According to PBEsol, N incorporated on the C sublattice (N_C) in orthorhombic MnCoCTe (space group Pmn21) (1-in-8 replacement) has a N(E) within ~0.4 eV of E_F of 0.618 states/eV per atom, a spin polarisation of the electronic states near the Fermi level of -12.29 %, a total spin magnetic moment of the cell of 17.67 Bohr magnetons and a largest on-site spin moment of 2.029 Bohr magnetons.
According to WC, a neutral O monovacancy (v_O) (site 2 of 4) in orthorhombic TaNb2VO8 (space group Cmm2) (supercell size: 24 atoms) has a N(E) within ~0.4 eV of E_F of 0.529 states/eV per atom, a spin polarisation of the electronic states near the Fermi level of 18.36 %, a total spin magnetic moment of the cell of 5.077 Bohr magnetons and a largest on-site spin moment of 2.248 Bohr magnetons.